Task: estimate the B3LYP-D4/C-PCM result for the transition state in the aqueous cleavage of the Ge-H bond of GeH2(GeH3)-H (a cluster model of germanium) by F⁻ with NH4⁺ (3 further explicit waters, etchant at 1 mol/L, its parts already together, direct path with no adduct; at this point: Ge-F forms, Ge-H breaks and H transfer).
Answer: Ge-H distance (bond to the leaving group) 1.957 Å, magnitude of the imaginary frequency 638 cm-1, Ge-F distance (forming bond) 1.984 Å and angle between the forming bond and the bond to the leaving group 175 degrees

Q: What does ωB97X-D3(BJ) give for an intermediate of the gas-phase oxidative addition Rh(EtCp) + GeH4 → RhH(EtCp)(GeH3) (triplet, both the breaking and the forming bonds present)?
A: The Ge-H distance (bond that the reaction breaks) is 1.87 Å, the Ge-H Mayer bond order (bond that the reaction breaks) is 0.37, the Rh-Ge distance (bond that the reaction forms) is 2.43 Å, the Rh-Ge Mayer bond order (bond that the reaction forms) is 0.74, the Rh-H distance (bond that the reaction forms) is 1.62 Å and the Rh-H Mayer bond order (bond that the reaction forms) is 0.61.